Simulation summary

BaGa2Se4 [P4/nbm]
functional: r2SCAN+rVV10
computed bandgap: 2.2 eV

Sr3Ga4O9 [P-1, #2]
functional: HSE06+D3
computed smallest direct gap: 4.80 eV
computed energy gap including spin-orbit interaction: 4.74 eV
density ρ: 4.82 g cm⁻³
energy relative to competing phases: -3 meV/atom

orthorhombic PdS2, neutral vacancy on the Pd sublattice
functional: r2SCAN+rVV10 with the RPA's correction
formation energy of a neutral Pd vacancy including the random phase approximation correction: 1.40 eV

TiSn2O6 [P42/mnm]
functional: r2SCAN
degree of elongation of the equilibrium particle shape: 1.4
equilibrium morphology flatness: 1
fraction of the Wulff shape covered by the predominant {hkl} family: 48 %
surface energy weighted by Wulff facet area fractions: 1.24 J/m^2
formation energy at a particle size of 5 nm: -2.203 eV per atom
sphericity Ψ of the equilibrium particle shape: 0.901